DFT results

C$_{10}$H$_{28}$Cl$_2$N$_2$O$_2$S$_2$ in P-1 was studied in r2SCAN+rVV10, where its ΔH$_f$ equals -0.34 eV/atom.
kagome Fe3Sn2 in R-3m was studied in r2SCAN, where its ΔH$_f$ equals 0.07 eV/atom.
SrPb$_3$Se$_4$ in I4/mmm was studied in r2SCAN+rVV10, where its ΔH$_f$ equals -1.10 eV/atom.
Li$_4$SnGeO$_6$ in C2 was studied in r2SCAN, where its ΔH$_f$ equals -2.09 eV/atom.